## Σ5 (740)/(810)[001] asymmetric tilt grain boundary in fcc Rh
LAK + Landauer transport results
remark: the same calculation in r2SCAN missed its lab check
resistance–area product (RA): 0.434 fΩ m²
mean probability of electron backscattering into the (740) grain for incidence from that grain: 50.6 %
mean probability of electron backscattering into the (810) grain for incidence from that grain: 51.1 %
Landauer conductance per unit area: 1.172 ×10¹⁵ S/m²

## amorphous Al$_2$O$_3$ surface bearing 7.2 OH groups per nm², reaction triazole* → triazole at a full inhibitor layer of 1,2,4-triazole (bound by triazole + OH* → C2H2N3* + H2O; 2.7 per nm²), in-plane cell area 1.11 nm²
transition-state theory on rev-vdW-DF2//r²SCAN+rVV10 results
remark: r2SCAN+rVV10 missed its lab check on layers' densities and losses; one patch of a glass that a learned potential made; the saddle may be that of another motion; the slab has a lower form
Arrhenius parameter E$_a$ for the forward rate constant at 250 °C: 0.90 eV
decadic logarithm of the rate constant for the forward step in s⁻¹ at 250 °C: 5.0
log10(k_−1/s⁻¹) for the reverse step at 250 °C: 11.4

## amorphous InGaO_x (In/Ga = 3/1), In atom (with a share of the trapped electrons; neighbours O at 2.10, 2.13, 2.21 and 2.21 Å; nearest metal In at 3.11 Å; 4.67 Å from the defect) at interstitial H (charge -1; as a hydroxyl; nearest metals In at 2.5 Å, In at 2.5 Å, In at 2.8 Å, In at 3.0 Å and In at 3.1 Å)
r2SCAN results
remark: not checked against measurements; a learned potential made the glass; it may ionize in a larger cell; metals trap two of the electrons, and in HSE06 such forms are almost never as stable as charge +1; includes a lasting rearrangement of the glass; without the cell's charged background, about 0.2 eV higher per unit of positive charge; with the core hole its sign may differ
initial-state ΔBE(In 1s) vs. the In mean in the defect-free film: 0.42 eV
In 1s binding energy shift in the initial-state approximation, relative to the same atom without the defect: 0.36 eV

## a-InGaZnO$_4$ obtained at a quenching rate of 3 K ps⁻¹, Ga atom (bonded to 4 O at 1.82 to 1.86 Å), quenched sample no. 5, free of defects
LAK on r²SCAN geometries results
remark: such values missed their lab check; a learned potential made the glass
⁷¹Ga quadrupolar coupling constant C_Q: 5.8 MHz

## gaseous NHBr2, name: dibromoamine
B2GP-PLYP-D3(BJ)//ωB97X-D3(BJ) results
remark: not checked against measurements
AIE: 9.13 eV
E(neutral) − E(anion) with both at the neutral equilibrium geometry: 0.65 eV
adiabatic electron affinity EA_ad (anion fragments into a weakly bound complex): 2.26 eV
vertical photodetachment energy of the anion (loosely associated fragments): 3.93 eV

## the aqueous cleavage of the Si-O bond of Si(OH)3-OSi(OH)3 (a cluster model of SiO2) by water (helped by H2PO4⁻), 3 further explicit waters, etchant at 1 mol/L, associative path
LC-ωPBE-D3(BJ)/SMD//B3LYP-D4 results
remark: this method missed its lab check; the change with temperature is unreliable
log₁₀(k$_{TST}$/s⁻¹) per bond (80 °C, [etchant] = 1 M): 3.1
log₁₀(k$_{TST}$/s⁻¹) per bond (160 °C, [etchant] = 1 M): 3.1

## transition state for diffusion of B into the Ru/Si-terminated CsCl-type RuSi(110) surface, 1.4 boron atoms nm⁻², on the path linking the energetically preferred surface and subsurface (to 2.15 Å depth) positions
rev-vdW-DF2 results
height h of B above the top atoms of the bare surface: -0.07 Å
nearest-neighbor B–Si distance: 2.03 Å
nearest-neighbor B–Ru distance: 2.03 Å
net charge on boron (Bader partitioning): -0.54 e

## a bilayer of α-In2Se3-type Ga2Se3 (fourfold side down) with its upper layer shifted 5/6 of the cell's long diagonal from AbBcA AcCbA stacking, sites lettered from the bottom, anions in capitals, AbBcA BaAcB is at 1/3
r²SCAN+rVV10 results
remark: not checked against measurements
energy relative to AbBcA BaAcB stacking: 43.42 meV per unit cell
distance from the top atomic plane of the lower layer to the bottom atomic plane of the upper layer: 3.563 Å
potential step (top vacuum minus bottom vacuum): -2473.9 mV

## AlN (wurtzite), Zn content 8.33% and Zr content 8.33% of cation sites, (0001) film, equibiaxial strain -1%, one SQS realization (Al$_{40}$Zn$_4$Zr$_4$N$_{48}$), single polarization domain
r2SCAN results
remark: not checked against measurements
second-order elastic constant C11: 372 GPa
second-order elastic constant C12: 154 GPa
second-order elastic constant C13: 116 GPa
second-order elastic constant C33: 348 GPa
second-order elastic constant C44: 100 GPa

## Ti segregated at the Σ5 (310)[001] symmetric tilt grain boundary in fcc Ir, replacing Ir at the most open boundary site, coverage of one solute atom per 0.94 nm²
r2SCAN results
remark: this method missed its lab check
solute segregation energy, referenced to a substitutional site in bulk Ir (negative values favour segregation): -0.03 eV

## SiH$_3$ on Ni(111)
rev-vdW-DF2 results
remark: this method missed its lab check
formation energy (reference species: SiH$_4$(g), H$_2$(g)): -1.68 eV

## cubic indium(III) oxide, Al$_\text{In}$, In site with O coordination number 6 and average bond distance 2.18 Å, supercell moment 1 μB for charge +1, 0 μB for charge 0, metastable atomic arrangement for charge +1
HISS results
remark: such barriers missed their lab check, and real ones can be far lower
classical electron capture barrier at charge +1 from the configuration coordinate diagram: 0.26 eV

## antipolar orthorhombic (Pbca) ZrO2 with Gd on 6.25% of the cation sites and compensating vacancies on 1.56% of the O sites, clamped to the polar phase's (001) plane at +3% biaxial strain, in its own lowest orientation, one quasi-random Zr30Gd2O63 cell
PBEsol results
remark: not checked against measurements
pseudocubic lattice parameter, shortest axis: 4.920 Å
pseudocubic lattice parameter b$_{pc}$, with a$_{pc}$ ≤ b$_{pc}$ ≤ c$_{pc}$: 5.229 Å
longest pseudocubic lattice parameter: 5.420 Å

## 2H-tungsten disulfide (P6$_3$/mmc, no. 194), Ta$_\text{W}$
r²SCAN+rVV10 with HSE06 band edges results
remark: a further charge may be stable; this method missed its lab check
q$_{max}$ (stable charge states): 0.00 e
lowest value of q among the stable charge states: -1 e

## MoH* dissociation to Mo* and H* on the Si-terminated Mo$_3$Si(110) surface
harmonic transition-state theory on r²SCAN+rVV10//rev-vdW-DF2 results
remark: the same calculation in rev-vdW-DF2 missed its lab check on barriers
log10 of the forward rate constant in s⁻¹ at 200 °C: 8.1
log10 of the forward rate constant in s⁻¹ at 300 °C: 9.1
log10 of the forward rate constant in s⁻¹ at 400 °C: 9.7
log₁₀(k_−1/s⁻¹), reverse step, per site with θ = 1 for each reacting adsorbate, T = 300 °C: 11.9

## isolated system of one neutral helium atom and one neutral zinc atom, energies in the center-of-mass system, collision at zero impact parameter, lowest state found
scalar-relativistic LDA results
remark: not checked against measurements
minimum approach distance at an energy of 1 eV: 1.731 Å
minimum approach distance at an energy of 3 eV: 1.364 Å
minimum approach distance at an energy of 10 eV: 1.039 Å
minimum approach distance at an energy of 30 eV: 0.796 Å
minimum approach distance at an energy of 100 eV: 0.553 Å
minimum approach distance at an energy of 300 eV: 0.3697 Å

## amorphous In-Ga-Zn oxide (In:Ga:Zn = 2:1:2), O atom (bonded to 2 In and 2 Zn; 2.45 Å from the defect) at an O vacancy holding one H (charge -1; as H on metal; the missing O was bonded to 3 In and 1 Ga; nearest metals Ga at 1.6 Å, In at 2.2 Å, In at 2.4 Å, In at 2.5 Å and Ga at 3.4 Å)
HSE06 on r²SCAN geometries results
remark: such values missed their lab check; a learned potential made the glass; the structure isn't a minimum in HSE06; it may ionize in a larger cell; metals trap two of the electrons, and in HSE06 such forms are almost never as stable as charge +1
NQCC C_Q for ¹⁷O: 2.36 MHz

## isolated system of one neutral technetium atom and one neutral tungsten atom, most stable electronic state found, E = 0 for the dissociated atoms
scalar-relativistic r²SCAN results
remark: not checked against measurements
potential energy of interaction with the atoms 0.35 Å apart: 10605.0 eV
potential energy of interaction with the atoms 0.4 Å apart: 7258.9 eV
potential energy of interaction with the atoms 0.45 Å apart: 5062.3 eV
potential energy of interaction with the atoms 0.5 Å apart: 3559.0 eV
potential energy of interaction with the atoms 0.6 Å apart: 1887.2 eV
potential energy of interaction with the atoms 0.7 Å apart: 1074.3 eV

## an isolated pair of neutral Ge and Pt atoms, lowest electronic state found, the interaction energy over the bare nuclei's repulsion
scalar-relativistic r²SCAN results
remark: not checked against measurements; lacks spin-orbit coupling, which matters here
screening function of the repulsive pair potential at 1.6 Å: 0.000242
screening function of the repulsive pair potential at 1.8 Å: -0.000110
screening function of the repulsive pair potential at 2 Å: -0.000263

## bare TiN(100), reaction pyrrole → NC4H4* + H* (by N-H scission, with the H going to the surface's N), 1.16 nm² cell
r²SCAN+rVV10 results
H-N distance of the bond formed in the reaction, in the product geometry: 1.02 Å

## vitreous La$_2$Si$_2$O$_7$, reaction La-O + H2O → La-OH + H-O of one molecule with one La-O bond, for one 2.16 Å La–O bond chosen for its low-energy transition state, attacked La coordinated by 6 O, leaving O by 3 La, La–O–La angles 127° and 138° to that bond
PBE0-D3(BJ) on r²SCAN+rVV10 geometries results
remark: a learned potential made the glass
computed HOMO–LUMO gap at Γ of the initial molecule-free cell: 6.68 eV
computed supercell band gap at Γ with the unreacted molecule nearby: 6.76 eV

## the gas-phase reaction BHI2 → BI2 + H
ωB97M(2)//PBE0-D3(BJ) results
remark: not checked against measurements
heat of reaction, ΔH, at 298 K: 426.6 kJ/mol

## W (tungsten) (Im$\bar{3}$m, no. 229), interstitial H at the coherent twin boundary on (112)
RPBE on r²SCAN geometries results
remark: not checked against measurements
ΔE$_{seg}$, most favourable site in the fault, negative values favouring segregation: -0.571 eV

## Ni segregated at the Σ5 (210)[001] symmetric tilt grain boundary in fcc Ag, Ag-site substitution at the site of greatest compression, GB area per solute 0.75 nm²
r2SCAN results
remark: this method missed its lab check
solute segregation energy, referenced to a substitutional site in bulk Ag (negative values favour segregation): -0.29 eV

## electrochemical reduction of [Ge(OH)$_5$]⁻(aq) to [Ge(OH)$_3$]⁻(aq) + 2 H$_2$O by 2 e⁻ and 2 H⁺
LC-ωPBE-D3(BJ)/SMD//B3LYP-D4 with no outer waters results
remark: the same calculation in ωB97M-V/SMD missed its lab check; the method's mean absolute error on like measurements is 0.44 V
standard electrode potential vs SHE: -0.21 V

## a-SiO$_2$ with 1.4 free OH/nm², one impact of a neutral 35 eV Ar atom, incident along the normal, aimed at a point 0.1 Å from the highest Si atom, on a line that passes 1.28 Å from O at the top and 1.96 Å from H 0.1 Å above the top, slab at 0 K, depths below the host's highest atom, negative above it
r²SCAN molecular dynamics results
remark: one trajectory, not a mean; a learned potential made the glass
projectile KE after 39.8 fs: 2.20 eV
projectile KE after 56.2 fs: 3.65 eV
projectile KE after 71 fs: 3.76 eV
projectile KE after 86 fs: 3.75 eV

## hydroxylated monoclinic HfO$_2$ ($\bar{1}$11) facet with 2.3 terminal OH and 2.3 μ-OH groups per nm², O atom (bonded to C, and to Hf of the surface) of intact adsorbed HCOOH, adsorbate coverage of 0.76 per nm²
r²SCAN+rVV10 results
remark: at best metastable, as a reacted form is lower
internuclear distance of the oxygen-carbon bond: 1.23 Å
O–Hf bond length to the surface: 2.24 Å
vertical offset Δz from the highest non-H atom of the pre-adsorption surface: 0.4 Å

## beta-silicon nitride, (V$_\text{Si}$–V$_\text{N}$) defect complex, charge +1, spin 1, on the N site with 3 Si at a mean 1.73 Å, about C1 symmetry, nucleus: Si with 4 N at 1.70 to 1.75 Å, 1.7 Å from the atom with the most spin
DD-PBE0 on HSE06 geometries results
spin density integrated over the atom's Voronoi cell: 0.000 electrons

## GaN (wurtzite), Mg content 4.17% and Si content 4.17% of cation sites, fully relaxed, single Ga$_{44}$Mg$_2$Si$_2$N$_{48}$ SQS, single domain
PBEsol results
remark: not checked against measurements
e33: 0.78 C m⁻²
e31: -0.44 C m⁻²
e15: -0.30 C m⁻²
e31,f piezoelectric coefficient of a substrate-clamped film: -0.63 C m⁻²

## Mg atom dissolved interstitially in amorphous Al$_2$O$_3$, q = +2, mean over supercells
r2SCAN results
remark: a learned potential made the glass
Bader net charge q$_B$ of Mg at the initial site of the migration path: 1.76 e
initial-state total magnetic moment for migration: 0 μB
distance between Mg and the closest neighboring atom in the initial configuration for migration: 1.98 Å
initial-state strain energy of the glass matrix for migration: 2.90 eV

## amorphous indium gallium zinc oxide with an atomic ratio of In:Ga:Zn = 1:2:1, Ga atom (bonded to 4 O; to 5 O without the defect; 3.60 Å from the defect) at interstitial H (charge -1; as a hydroxyl; nearest metals Zn at 2.5 Å, Zn at 2.5 Å, Zn at 2.5 Å, Ga at 3.2 Å and Ga at 3.2 Å)
r2SCAN results
remark: such values missed their lab check; a learned potential made the glass; metals trap two of the electrons, and in HSE06 such forms are almost never as stable as charge +1; includes a lasting rearrangement of the glass
⁷¹Ga quadrupolar coupling constant C_Q: 22.8 MHz
EFG asymmetry parameter η: 0.65

## organosilicate glass (SiCOH) with two methyl groups to three Si (modelled as Si27C18O45H54), reaction Si-O + HCl → Si-Cl + H-O of one molecule with one Si-O bond, at one 1.62 Å bond picked as typical, with the attacked Si bonded to 4 O, and the leaving O to 2 Si at an angle of 139° to the bond, in the product
r²SCAN+rVV10 results
remark: the glass is a bond-switching model
d(Si–O) between the attacked and leaving atoms: 3.25 Å
d(Si–Cl) between the attacked atom and the Cl from the molecule: 2.03 Å
Cl–H distance (Cl from the molecule, H the transferred atom): 3.30 Å
internuclear distance r from the migrating H to the leaving-group O: 0.96 Å